A Zn atom (with a share of the trapped electrons; neighbours O at 1.97, 2.04 and 2.12 Å; nearest metal Ga at 2.42 Å; 1.68 Å from the defect) at an O vacancy (charge 0; the missing O was bonded to 1 In, 1 Ga and 1 Zn; nearest metals Zn at 1.7 Å, Ga at 1.7 Å, In at 2.5 Å, Ga at 2.6 Å and In at 2.9 Å) in amorphous InGaZnO4 was studied in DFT-r2SCAN (remark: not checked against measurements; a learned potential made the glass; includes a lasting rearrangement of the glass; with the core hole its sign may differ), where its initial-state Zn 1s binding-energy shift (relative to its element's mean in the defect-free film) equals 0.41 eV and its initial-state Zn 1s binding-energy shift (relative to the same atom without the defect) equals 0.29 eV.